Computed values

short-circuited IrO2(100)/Hf0.5Zr0.5O2(001)/IrO2(100) capacitor with O-terminated electrodes and monoclinic P21/c Hf0.5Zr0.5O2, 8 cation planes thick, ordered alloy, clamped to the polar phase's lattice, twofold axis a along the polar phase's long axis, rutile IrO2 strained to fit the film, abrupt single-domain model; spin-polarized r²SCAN+rVV10 on geometries relaxed without spin (remark: the same calculation in HSE06 missed its lab check); electron barrier (mean of both interfaces): 2.46 eV; hole barrier (mean of both interfaces): 1.88 eV
zero-bias junction of FE Hf0.5Zr0.5O2(001) (Pca2_1) with Ti-terminated TiN(111) on both sides, 8 cation planes thick, ordered alloy, rock-salt TiN strained to fit the film, abrupt single-domain model, polarization counted from cubic fluorite, with 1/2 F added for each outermost cation at its top interface, polarized away from the top interface; TASK on r²SCAN+rVV10 geometries (remark: the same calculation in HSE06 missed its lab check); electron barrier (interface that the polarization points away from): 0.82 eV; electron barrier (interface that the polarization points toward): 0.47 eV
a shorted capacitor of tetragonal (P4mm) BaTiO3 (001) between Pt(001) electrodes, 25 cation planes thick, ending in BaO, fcc Pt strained to fit the film, abrupt single-domain model; HSE06 band edges on the r²SCAN+rVV10 line-up (remark: this method missed its lab check); electron barrier (interface that the polarization points away from): 0.99 eV; electron barrier (interface that the polarization points toward): 1.46 eV; hole barrier (interface that the polarization points away from): 2.35 eV; hole barrier (interface that the polarization points toward): 1.88 eV
parallel-plate capacitor of wurtzite-type Al0.67Sc0.33N(0001) with both Pt(111) plates grounded, 8 cation planes thick, ordered alloy with zigzag chains of the rarer cation, fcc Pt strained to fit the film, abrupt single-domain model, with Sc in place of all the outermost cations at its top interface, polarized away from the top interface; PBEsol with a finer k-mesh on r²SCAN+rVV10 geometries (remark: the same calculation in HSE06 missed its lab check); electron barrier (interface that the polarization points away from): 1.94 eV; electron barrier (interface that the polarization points toward): 1.76 eV; hole barrier (interface that the polarization points away from): 0.74 eV; hole barrier (interface that the polarization points toward): 0.92 eV
short-circuited MoN/wz-ZnO/MoN heterostructure (N-terminated electrodes, all layers (0001)-oriented), 8 cation planes thick, NiAs-type MoN strained to fit the film, abrupt single-domain model; PBEsol with a finer k-mesh on r²SCAN+rVV10 geometries (remark: the same calculation in HSE06 missed its lab check; an electrode reconstructed; carriers spilled into the film in r2SCAN+rVV10, so barriers and fields reflect a pinned band edge, not the interface); electron barrier (interface that the polarization points away from): 0.94 eV; electron barrier (interface that the polarization points toward): 0.41 eV; hole barrier (interface that the polarization points away from): -0.23 eV; hole barrier (interface that the polarization points toward): 0.31 eV
tetragonal P4mm PbZr0.5Ti0.5O3(001) slab between two Rh-terminated RhAl(001) contacts held at the same potential, 16 cation planes thick, ending in (Zr,Ti)O2 below and PbO above, ordered alloy, CsCl-type RhAl strained to fit the film, abrupt single-domain model, polarized away from the top interface; PBEsol with a finer k-mesh on r²SCAN+rVV10 geometries (remark: the same calculation in HSE06 missed its lab check; the electrode is strained by up to 5.2%; a band edge is near the Fermi level in r2SCAN+rVV10, so carriers may spill into the film); electron barrier (interface that the polarization points away from): 1.38 eV; electron barrier (interface that the polarization points toward): -0.13 eV; hole barrier (interface that the polarization points away from): 1.04 eV; hole barrier (interface that the polarization points toward): 2.55 eV
(0001)-oriented wurtzite Al0.67Sc0.33N between short-circuited titanium-terminated TiN(111) electrodes, 8 cation planes thick, ordered alloy with zigzag chains of the rarer cation, rock-salt TiN strained to fit the film, abrupt single-domain model, with Mo in place of the metal of the electrode's first plane at its top interface, polarized toward the top interface; RPBE on r²SCAN+rVV10 geometries (remark: the same calculation in HSE06 missed its lab check; the electrode is strained by up to 5.6%); electron barrier (interface that the polarization points away from): 0.58 eV; electron barrier (interface that the polarization points toward): 1.52 eV; hole barrier (interface that the polarization points away from): 2.44 eV; hole barrier (interface that the polarization points toward): 1.51 eV
wurtzite-structured AlN(0001) thin film with ruthenium (0001) top and bottom electrodes shorted together, 8 cation planes thick, hcp Ru strained to fit the film, abrupt single-domain model, with 1 N added for each outermost cation at its top interface, polarized toward the top interface; r²SCAN+rVV10 (remark: the same calculation in HSE06 missed its lab check); electron barrier (interface that the polarization points away from): 3.13 eV; electron barrier (interface that the polarization points toward): 3.22 eV; hole barrier (interface that the polarization points away from): 1.80 eV; hole barrier (interface that the polarization points toward): 1.71 eV
parallel-plate capacitor of wurtzite-type Al0.67Sc0.33N(0001) with both Mo(110) plates grounded, 8 cation planes thick, ordered alloy with zigzag chains of the rarer cation, bcc Mo strained to fit the film, abrupt single-domain model, with Ta in place of the metal of the electrode's first plane at its top interface, polarized toward the top interface; RPBE on r²SCAN+rVV10 geometries (remark: the same calculation in HSE06 missed its lab check); electron barrier (interface that the polarization points away from): 0.92 eV; electron barrier (interface that the polarization points toward): 1.30 eV; hole barrier (interface that the polarization points away from): 2.09 eV; hole barrier (interface that the polarization points toward): 1.71 eV
a shorted capacitor of wurtzite Al0.86B0.14N (0001) between Pt(111) electrodes, 8 cation planes thick, ordered alloy with zigzag chains of the rarer cation, fcc Pt strained to fit the film, abrupt single-domain model; TASK on r²SCAN+rVV10 geometries (remark: the same calculation in HSE06 missed its lab check; an electrode reconstructed); electron barrier (interface that the polarization points away from): 4.72 eV; electron barrier (interface that the polarization points toward): 4.68 eV; hole barrier (interface that the polarization points away from): 1.44 eV; hole barrier (interface that the polarization points toward): 1.48 eV
metal-ferroelectric-metal stack of (111)-oriented Pca2_1 Hf0.5Zr0.5O2 and Ir(111) electrodes at zero bias, 6 cation planes thick, ordered alloy, fcc Ir strained to fit the film, abrupt single-domain model, polarization counted from cubic fluorite, with 1/2 F added for each outermost cation at its top interface, polarized toward the top interface; r²SCAN+rVV10 (remark: the same calculation in HSE06 missed its lab check); electron barrier (interface that the polarization points away from): 2.21 eV; electron barrier (interface that the polarization points toward): 2.48 eV; hole barrier (interface that the polarization points away from): 2.44 eV; hole barrier (interface that the polarization points toward): 2.17 eV
metal-ferroelectric-metal stack of (111)-oriented Pca2_1 Hf0.5Zr0.5O2 and Pt(111) electrodes at zero bias, 6 cation planes thick, ordered alloy, fcc Pt strained to fit the film, abrupt single-domain model, polarization counted from cubic fluorite, with 1 O added for each outermost cation at its top interface, polarized toward the top interface; RPBE on r²SCAN+rVV10 geometries (remark: the same calculation in HSE06 missed its lab check; an electrode reconstructed); electron barrier (interface that the polarization points away from): 2.36 eV; electron barrier (interface that the polarization points toward): 3.03 eV; hole barrier (interface that the polarization points away from): 1.81 eV; hole barrier (interface that the polarization points toward): 1.13 eV
a shorted capacitor of polar (Pca21) Hf0.5Zr0.5O2 (001) between Mo(110) electrodes, 8 cation planes thick, ordered alloy, bcc Mo strained to fit the film, abrupt single-domain model, polarization counted from cubic fluorite, with Ru in place of the metal of the electrode's first plane at its top interface, polarized toward the top interface; LDA on r²SCAN+rVV10 geometries (remark: the same calculation in HSE06 missed its lab check; an electrode reconstructed); electron barrier (interface that the polarization points away from): 1.40 eV; electron barrier (interface that the polarization points toward): 2.23 eV; hole barrier (interface that the polarization points away from): 2.61 eV; hole barrier (interface that the polarization points toward): 1.78 eV
shorted capacitor of tetragonal (P4mm) BaTiO3 (001) between Ru(0001) electrodes, 11 cation planes thick, ending in TiO2, hcp Ru strained to fit the film, abrupt single-domain model; r²SCAN+rVV10 (remark: the same calculation in HSE06 missed its lab check; carriers spilled into the film in r2SCAN+rVV10, so barriers and fields reflect a pinned band edge, not the interface); electron barrier (interface that the polarization points away from): 0.04 eV; electron barrier (interface that the polarization points toward): -0.28 eV; hole barrier (interface that the polarization points away from): 2.15 eV; hole barrier (interface that the polarization points toward): 2.47 eV
(001)-oriented polar orthorhombic ZrO2 (space group Pca2_1) between short-circuited (0001)-oriented zirconium electrodes, 8 cation planes thick, hcp Zr strained to fit the film, abrupt single-domain model, polarization counted from cubic fluorite; HSE06 band edges on the r²SCAN+rVV10 line-up (remark: this method missed its lab check; the electrode is strained by up to 6.2%; an electrode reconstructed); electron barrier (interface that the polarization points away from): 1.12 eV; electron barrier (interface that the polarization points toward): 0.96 eV
a shorted capacitor of polar (Pca21) ZrO2 (001) between Mo(110) electrodes, 8 cation planes thick, bcc Mo strained to fit the film, abrupt single-domain model, polarization counted from cubic fluorite, with 1/2 O removed and 1/2 F added for each outermost cation at its top interface, polarized toward the top interface; LDA on r²SCAN+rVV10 geometries (remark: the same calculation in HSE06 missed its lab check); electron barrier (interface that the polarization points away from): 1.18 eV; electron barrier (interface that the polarization points toward): 1.33 eV; hole barrier (interface that the polarization points away from): 2.62 eV; hole barrier (interface that the polarization points toward): 2.47 eV
(111)-oriented polar orthorhombic Hf0.5Zr0.5O2 (space group Pca2_1) between short-circuited (0001)-oriented ruthenium electrodes, 6 cation planes thick, ordered alloy, hcp Ru strained to fit the film, single domain, polarization counted from cubic fluorite, with Ga in place of all the outermost cations and 1/2 O removed for each outermost cation at its top interface, polarized toward the top interface; HSE06 band edges on the r²SCAN+rVV10 line-up (remark: this method missed its lab check; an interface reacted); electron barrier (interface that the polarization points away from): 2.28 eV; electron barrier (interface that the polarization points toward): 3.13 eV; hole barrier (interface that the polarization points away from): 3.46 eV; hole barrier (interface that the polarization points toward): 2.61 eV
wurtzite Al0.67Sc0.33N(0001) grown on Pt(111) and capped with Pd(111), under short-circuit conditions, 8 cation planes thick, ordered alloy with zigzag chains of the rarer cation, fcc Pt and fcc Pd strained to fit the film, abrupt single-domain model, polarized toward the top interface; TASK on r²SCAN+rVV10 geometries (remark: the same calculation in HSE06 missed its lab check); electron barrier (interface that the polarization points away from): 2.30 eV; electron barrier (interface that the polarization points toward): 2.25 eV; hole barrier (interface that the polarization points away from): 1.61 eV; hole barrier (interface that the polarization points toward): 1.66 eV
(001)-oriented polar orthorhombic HfO2 (space group Pca2_1) between short-circuited (110)-oriented molybdenum electrodes, 8 cation planes thick, bcc Mo strained to fit the film, abrupt single-domain model, polarization counted from cubic fluorite, with 1/2 O added and 1/2 H added for each outermost cation at its top interface, polarized toward the top interface; r²SCAN+rVV10 (remark: the same calculation in HSE06 missed its lab check); electron barrier (interface that the polarization points away from): 1.87 eV; electron barrier (interface that the polarization points toward): 1.73 eV; hole barrier (interface that the polarization points away from): 3.09 eV; hole barrier (interface that the polarization points toward): 3.23 eV
a shorted capacitor of tetragonal (P4mm) KNbO3 (001) between VN(001) electrodes, 16 cation planes thick, ending in NbO2 below and KO above, rock-salt VN strained to fit the film, started as one domain, polarized toward the top interface, polarity named as it started; PBEsol with a finer k-mesh on r²SCAN+rVV10 geometries (remark: the same calculation in HSE06 missed its lab check; the film split into two opposed domains, so its polarization and field are only means; carriers spilled into the film in r2SCAN+rVV10, so barriers and fields reflect a pinned band edge, not the interface; rough, as the potential in the film isn't linear); electron barrier (interface that the polarization points away from): -0.30 eV; electron barrier (interface that the polarization points toward): -0.69 eV; hole barrier (interface that the polarization points away from): 1.79 eV; hole barrier (interface that the polarization points toward): 2.18 eV
zero-bias junction of FE Hf0.5Zr0.5O2(001) (Pca2_1) with Mo-terminated MoN(0001) on both sides, 8 cation planes thick, ordered alloy, NiAs-type MoN strained to fit the film, abrupt single-domain model, polarization counted from cubic fluorite; TASK on r²SCAN+rVV10 geometries (remark: the same calculation in HSE06 missed its lab check; the electrode is strained by up to 8.1%); electron barrier (interface that the polarization points away from): 1.59 eV; electron barrier (interface that the polarization points toward): 2.61 eV; hole barrier (interface that the polarization points away from): 3.76 eV; hole barrier (interface that the polarization points toward): 2.74 eV
parallel-plate capacitor of wurtzite-type Zn0.67Mg0.33O(0001) with both Cu(111) plates grounded, 8 cation planes thick, ordered alloy with zigzag chains of the rarer cation, fcc Cu strained to fit the film, abrupt single-domain model; RPBE on r²SCAN+rVV10 geometries (remark: the same calculation in HSE06 missed its lab check; a band edge is near the Fermi level in r2SCAN+rVV10, so carriers may spill into the film); electron barrier (interface that the polarization points away from): 0.06 eV; electron barrier (interface that the polarization points toward): 0.37 eV; hole barrier (interface that the polarization points away from): 1.77 eV; hole barrier (interface that the polarization points toward): 1.46 eV
short-circuited IrO2(100)/HfO2(001)/IrO2(100) capacitor with O-terminated electrodes and monoclinic P21/c HfO2, 8 cation planes thick, clamped to the polar phase's lattice, twofold axis a along the polar phase's long axis, rutile IrO2 strained to fit the film, abrupt single-domain model; HSE06 band edges on the r²SCAN+rVV10 line-up (remark: this method missed its lab check; the electrode is strained by up to 5.1%; an electrode reconstructed); electron barrier (mean of both interfaces): 3.12 eV; hole barrier (mean of both interfaces): 2.63 eV
a shorted capacitor of wurtzite GaN (0001) between RuO2-ended SrRuO3(001) electrodes, 8 cation planes thick, cubic perovskite SrRuO3 strained to fit the film, single domain; LDA on r²SCAN+rVV10 geometries (remark: the same calculation in HSE06 missed its lab check; an electrode reconstructed; an interface reacted; a band edge may be pinned at the Fermi level; in GaN, electron barriers came out too high and hole barriers too low); electron barrier (interface that the polarization points away from): 1.32 eV; electron barrier (interface that the polarization points toward): 0.22 eV; hole barrier (interface that the polarization points away from): 0.67 eV; hole barrier (interface that the polarization points toward): 1.76 eV